compound & symmetry & system & expt. & method & remark & net magnetization [μB/atom] \\
\hline
TbNiBi & F-43m & - & - & PBEsol+SOC & - & 1.97 \\
CrHfF$_6$ & I4/mmm & - & - & PBEsol & - & 0.50 \\
corundum-type V$_2$O$_3$ & - & -0.5% biaxial strain in the (11-20) plane & - & r²SCAN & - & 0.80 \\
UCo2Si2 & Fmmm & +3% biaxial strain in the (001) plane, other dimensions held & - & r²SCAN & - & 0.32 \\
PtCoPb2O6 & R-3 & - & - & PBEsol & - & 0.05 \\
HfTaV$_2$O$_6$ & R3 & on the lattice of TiTaV2O6 & - & WC & - & 0.44 \\
MnIr$_4$Ge$_6$ & I-42m & on the lattice of MnCo4Ge6 & - & r²SCAN & - & 0.41 \\
MnFeCo$_2$Ni$_4$ & Pmm2 & - & - & r²SCAN & - & 1.54 \\
MnAu$_8$Cu$_2$ & C2/m & +1.5% biaxial strain in the (100) plane, other dimensions held & - & PBEsol & - & 0.38 \\
FeTi$_2$S$_4$ & F-43m & -1.5% biaxial strain in the (111) plane & - & PBEsol & - & 0.00 \\
Cr$_3$AgSe$_8$ & C2/m & - & - & PBEsol & - & 0.28 \\
CrBiS2 & R-3m & - & - & HISS & - & 0.00 \\
Ni2In-type Mn2Sn & P63/mmc & spins ferromagnetic & Mn2Sn (P63/mmc): saturation moment per atom = 0.9 μB & r²SCAN & - & 2.29 \\
Rb$_2$MnBr$_4$ & Fmmm & -2% uniaxial strain along [001] & - & BLYP & - & 0.00 \\
Hf$_3$VRh$_4$ & I4/mmm & on the lattice of Nb3VRh4 & - & HISS & - & 0.38 \\
MnCu$_5$Sb & P4/mmm & - & - & PBEsol & - & 0.58 \\
MnNiS$_2$O$_8$ & P-3m1 & - & - & MS2 & - & 0.58 \\
V$_2$MoSe$_2$Te$_4$ & P3m1 & on the lattice of Nb2MoSe2Te4 & - & r²SCAN & - & 0.22 \\
Mg2CoO3 & Immm & - & - & r²SCAN & not the ground state; doubtful: a reported test of magnetic order or of stability may not show what is said of it & 0.00 \\
LaMnGe & P4/nmm & -1% uniaxial strain along [001] & - & PBEsol & - & 0.60 \\
BaCaMnCoO$_5$ & I4/mmm & - & - & HSE06 & - & 0.78 \\
CrS2 & P-3m1 & - & - & LDA & - & 0.68 \\
cubic NiO & - & +0.8% biaxial strain in the (001) plane & - & r²SCAN & not the ground state & 1.00 \\
V$_3$FeAl$_2$C$_2$ & P3m1 & -1% biaxial strain in the (0001) plane & - & PBEsol & - & 0.21 \\